Computed values

formula	symmetry	system	functional	remark	result	experiment
tetragonal intermetallic CaCo<sub>2</sub>Sn<sub>2</sub>	I4/mmm	(1 0 0) surface, 4.2 Å thick	vdW-DF-cx+SOC	-	workfunction 4.08 eV	-
tetragonal intermetallic CoPt	P4/nmm	-	HSE12s	doubtful: the cells may be in different spin or electronic states, so their differences needn't come from the stated change	electronic DOS in a window of about ±0.2 eV centered on the Fermi energy 0.656 states/eV per atom; spin polarization near the Fermi level -65.60 %; largest atomic spin magnetic moment 2.266 μ_B	CoPt (CuAuI type, P4/mmm): ordered moment 1.6 μB (for Co, ordered)
monoclinic Y<sub>2</sub>Se<sub>3</sub> (yttrium(III) selenide)	C2/c	(0 1 0) surface, 6.0 Å thick	r²SCAN	-	calculated band gap E<sub>g</sub> 2.46 eV	-
tetragonal PbSe<sub>2</sub> (lead diselenide)	I4/mcm	antimony replacing selenium (Sb<sub>Se</sub>), sublattice concentration 1/16	PBEsol	-	calculated energy of the lowest unoccupied state relative to the highest occupied state 0.000 eV	-
Ti2V2Ir	I4/mmm	(110) surface, 6.4 Å film	PBEsol	-	workfunction 4.50 eV	-
monoclinic Cd<sub>5</sub>S<sub>8</sub>Se<sub>2</sub>Zn<sub>5</sub>	Cm	bismuth replacing selenium (Bi<sub>Se</sub>) (site 2 of 2), sublattice concentration 1/4	r²SCAN	-	lattice parameter a 29.45 Å; b-axis lattice constant 3.958 Å; c-axis lattice parameter 8.062 Å; mean dopant–neighbour distance over the 4 closest atoms 2.725 Å; ΔV<sub>atom</sub>/V<sub>atom</sub> 1.406 %	-
Ti3Pt2PdZn2Al	Amm2	(010) surface, 12.8 Å film	LDA	-	workfunction 4.10 eV	-
monoclinic Al<sub>3</sub>As<sub>3</sub>Ga<sub>3</sub>PSb<sub>2</sub>	Cm	(0 1 0) surface, 18.4 Å thick	HSE06	-	γ<sub>surf</sub> 0.63 J m-2	-
NaAcPb₂S₄	I-4m2	-	HSE06	-	E<sub>form</sub> -1.27 eV per atom	-
barium strontium copper germanide (BaSrCuGe)	-	(11-20) film, slab thickness of about 9 Å, indexed in the ordered cell, Ba atoms nearest the surface replaced with La	r²SCAN	doubtful	workfunction 2.89 eV	-
hexagonal intermetallic Zr<sub>3</sub>Co<sub>2</sub>PdAl<sub>3</sub>	P-62m	-	r2SCAN+rVV10	-	atomic volume 16.2 Å³ per atom	-
LaBS3	P21/m	-	r²SCAN	-	hole eff. mass (directional harmonic avg.) 0.570 mₑ	-
orthorhombic intermetallic Y<sub>6</sub>Zn<sub>5</sub>Al	Cmmm	-	r²SCAN	-	electronic DOS in a window of about ±0.4 eV centered on the Fermi energy 0.728 states/eV per atom	-
calcium carbonate-IIIb	-	(1 0 0) surface, 8.7 Å thick	PBEsol	-	ionization potential (IP) 5.62 eV	-
trigonal titanium tin platinum selenide (TiSnPtSe<sub>6</sub>)	P312	sheet, layer number N = 1	r²SCAN	-	CBM effective mass 0.71 mₑ	-
rhombohedral intermetallic La<sub>2</sub>YSc	R3m	(11-20) surface, 3.5 Å thick	BLYP	-	electronic DOS in a window of about ±0.2 eV centered on the Fermi energy 2.569 states/eV per atom	-
Ti2TaSn	P42/mmc	Zr substituting for Ti, 1 in 16	PBEsol	-	energy of substitution 0.04 eV	-
monoclinic AsClSe	C2/m	sheet, N = 2 layers	PET-OMat-S+D3(BJ) (machine-learned potential)	-	cleavage energy E<sub>cl</sub> 0.28 J m-2	-
MgAu2Bi	P4/mmm	(110) surface, 7.3 Å film	HSE12s	-	electronic DOS in a window of about ±0.2 eV centered on the Fermi energy 0.346 states/eV per atom	-
monoclinic SSc<sub>4</sub>Se<sub>5</sub>	C2/m	neutral sulfur-on-selenium antisite (S<sub>Se</sub>) (site 1 of 3), supercell size: 30 atoms	r²SCAN	-	electronic DOS in a window of about ±0.4 eV centered on the Fermi energy 0.110 states/eV per atom	-
CsTaAs2O8	C2/m	-	mTASK	-	CBM effective mass 1.00 mₑ	-
stannite CdCu<sub>2</sub>SiTe<sub>4</sub>	-	-	r2SCAN+D4	-	calculated largest gap near E<sub>F</sub> 0.736 eV; calculated energy of the lowest unoccupied state relative to the highest occupied state 0.736 eV	-
orthorhombic lanthanum platinum copper germanide (La<sub>2</sub>PtCuGe<sub>4</sub>)	Amm2	(0 1 0) surface, 10.9 Å thick	HSE06	doubtful: it includes the strain energy of another functional's geometry	γ<sub>surf</sub> 1.17 J m-2	-
hexagonal barium cerium nitride (BaCeN<sub>2</sub>)	P6<sub>3</sub>/mmc	neutral vacant nitrogen site (Va<sub>N</sub>), 32-atom supercell, elemental reference states	PBEsol	-	E<sub>f</sub> 2.27 eV	-